When Na2LiAlF6 [P21/c] is calculated with hybrid DFT (HSE06), the calculated least direct gap is 10.09 eV. We ran DFT (PBE) on Ca2FeGaO6 [P21/c] and found that its largest atomic moment is 2.18 μB, its magnetisation is 0.00 T and its lead of parallel spins over the best other order is -15 meV per magnetic atom. When Li4CuZnO4 [Pmm2] is calculated with DFT (r2SCAN), the volume is 9.4 Å³ per atom. When Cs2K2AuBi [Pmn21] is calculated with r²SCAN+rVV10, the calculated least direct gap is 0.91 eV. When Ta₃VC₄ [Pm3̄m] (no spin) is calculated with DFT (r2SCAN), the density is 12.48 g/cm³, the cohesive energy is 8.00 eV/atom and the states at Fermi level is 0.43 per eV per atom. We ran HSEsol on BaAl₂Te₄ [P4/nbm] and found that its calculated least direct gap is 2.23 eV, its calculated band gap with spin-orbit coupling is 1.96 eV, its density is 4.87 g/cm³ and its energy above competing phases is -77 meV/atom. When Tm2Ge(TeO6)(TeO3)2 [P3] is calculated with r²SCAN+rVV10 (remark: 4f moments left out), the net magnetic moment is 0.00 μB per atom. When SrMoCl4 [P4/mmm] is calculated with rev-vdW-DF2, the formation energy is -1.78 eV per atom. We ran hybrid DFT (HSE06) on BaS₂O₇ [P1̄] and found that its net magnetic moment is 0.00 μB per atom. We ran r²SCAN+D4 on I2O5 [P21] and found that its density is 4.82 g/cm³. Experimentally, I2O5 (P21/c) has a density of 4.98 g/cm³ (298 K). When Na₂Bi₂Sc₃F₁₇ [P1̄] (no spin) is calculated with r²SCAN+rVV10, the bulk modulus is 33 GPa. We ran DFT (PBE) on SrRhAl₄Si₂ [P4/mmm] (no spin) and found that its volume is 18.6 Å³ per atom. When jacobsite (MnFe₂O₄) (transition: Curie) is calculated with r²SCAN+U fit to orders, mean field, the mean-field Curie temperature by the fit to orders is 716 K. We ran r²SCAN+rVV10 on Lu₂HgTe₄ [P3̄m1] and found that its bulk modulus is 30 GPa. We ran r²SCAN0 on β-Cs₂SO₄ and found that its net magnetic moment is 0.00 μB per atom. When Y₃MgH₅ [P4/nmm] is calculated with DFT (PBE), the density is 3.85 g/cm³, the energy above competing phases is 7 meV/atom, the cohesive energy is 3.42 eV/atom and the states at Fermi level is 0.31 per eV per atom. When Nb5Co9Ga3Ge2 [I-4m2] is calculated with DFT (r2SCAN), the volume is 13.4 Å³ per atom. We ran DFT (PBE) on KBi₂ [P6₃/mmc] and found that its net magnetic moment is 0.00 μB per atom. We ran r²SCAN+rVV10 on Bi₂HgTe₄ [P6₃mc] and found that its calculated band gap is 0.00 eV. When Cs₂NiFeO₄ [C2] is calculated with r²SCAN+U, the density is 5.10 g/cm³ and the energy above competing phases is 36 meV/atom. When Na₂Co(CO₃)₂ [R3̄] is calculated with r²SCAN+U, the formation energy is -1.75 eV per atom. When HfOS [R-3m] is calculated with DFT (r2SCAN), the density is 7.32 g/cm³, the energy above competing phases is 59 meV/atom and the cohesive energy is 6.80 eV/atom. When ScAuSi [P6̄2m] is calculated with DFT (r2SCAN), the net magnetic moment is 0.00 μB per atom. When SO₃ [Cc] is calculated with r²SCAN+rVV10, the density is 2.62 g/cm³, the energy above competing phases is 18 meV/atom and the cohesive energy is 4.05 eV/atom. As measured, SO3 (phase not stated) has a cohesive energy of 1480.8 kJ/mol (298 K). As measured, SO3 (γ, Pna21) has a density of 2.29 g/cm³.